[PBEsol] Sn4S7Se (No. 160) (remark: doubtful): harmonic mean of the directional hole effective masses = 0.888 m_e
[PET-OMAD-S (machine-learned potential)] ZrS2 (P21/c), -1.6% biaxial strain in the (010) plane: average volume per atom = 19 Å^3/atom
[PET-OMat-S (machine-learned potential)] GeSi3 (R3m): lowest zone-centre optic mode frequency (negative when imaginary) = 94.50 cm⁻¹
[PBEsol] pyrochlore Bi2Ti2O7: E_f = -2.3 eV atom⁻¹